{"formula": "hexagonal Ni6HfAl", "sg": "P-6m2, No. 187", "xc": "HSE06 hybrid DFT", "N(E) within ~0.2 eV of EF [states/eV per atom]": 0.223, "Voigt–Reuss–Hill shear modulus [GPa]": 71.05, "aggregate Young's modulus Y (VRH) [GPa]": 189.7, "c11 [GPa]": 293.5, "c12 [GPa]": 141.2, "c13 [GPa]": 129.7}
{"formula": "hexagonal PdGaO2", "sg": "P63/mmc, No. 194", "xc": "DFT (PBEsol)", "lowest zone-center optical phonon frequency (negative if imaginary) [cm^-1]": 58.52, "basal-plane ρe-ph at 300 K [μΩ cm]": 3.113, "phonon contribution to the c-axis resistivity at 300 K [μΩ cm]": 63.49, "electron-phonon interaction constant lambda": 0.067, "electron mean free path at 300 K [nm]": 54.49}
{"formula": "monoclinic HgCN2", "sg": "P21/c, No. 14", "case": "+3% (010) biaxial strain", "xc": "CAM-B3LYP", "theoretical min. direct gap [eV]": 6.690}
{"formula": "monoclinic Y2Se3", "sg": "P21/m, No. 11", "case": "using the Bi2Se3 cell parameters", "xc": "HSE06 hybrid DFT", "theoretical min. direct gap [eV]": 2.352}